{"formula": "PtGe", "sg": "C2/m", "xc": "r2SCAN", "density of states at the Fermi level [per eV per atom]": 0.31}
{"formula": "ScBr3", "sg": "C2/m", "xc": "r2SCAN with spin–orbit coupling", "hole-band spin splitting [meV]": 0.00, "valence-band linear Rashba/Dresselhaus spin-splitting coefficient [eV Å]": 0.00, "spin-splitting energy ΔE (CB) [meV]": 0.00, "spin-splitting parameter α of the conduction band [eV Å]": 0.00}
{"formula": "ε-GaTe", "xc": "r2SCAN+rVV10 shifted to the HSE06 gap", "refractive index for 589 nm light polarised normal to the c axis": 3.41, "refractive index nc at 589 nm": 3.27}
{"formula": "BaCuSi2O6", "sg": "I4/mmm", "xc": "r2SCAN shifted to the HSE06 gap", "refractive index for 589 nm light polarised normal to the c axis": 1.70, "refractive index nc at 589 nm": 1.66}
{"formula": "Fe5Ba2Ge4", "sg": "P-1", "xc": "r2SCAN", "number of 5p electrons per barium atom in filled states": 6.0, "Ba 5p-band center vs. EF (occupied states) [eV]": -13.70, "number of 3d electrons per iron atom in filled states": 6.7, "Fe 3d-band center vs. EF (occupied states) [eV]": -2.73, "number of 4s electrons per germanium atom in filled states": 1.6, "Ge 4s-band center vs. EF (occupied states) [eV]": -8.55}
{"formula": "Ca2Zn3Al", "sg": "Cm", "xc": "r2SCAN", "mean Bader charge on calcium atoms [e]": 1.35, "mean Bader charge on zinc atoms [e]": -0.87, "mean Bader charge on aluminum atoms [e]": -0.08}
{"formula": "C12H17OP", "sg": "P2_1", "xc": "r2SCAN+rVV10", "hole effective mass along the b axis [m₀]": 1.9, "effective hole mass parallel to a [m₀]": 4.7}
{"formula": "ZnAu4La5", "sg": "P4/mmm", "xc": "r2SCAN", "imaginary part of the interband dielectric function at 0.5 eV": 49, "imaginary part of the interband dielectric function at 0.75 eV": 37, "imaginary part of the interband dielectric function at 1 eV": 28, "imaginary part of the interband dielectric function at 1.25 eV": 22, "imaginary part of the interband dielectric function at 1.5 eV": 17, "imaginary part of the interband dielectric function at 2 eV": 19}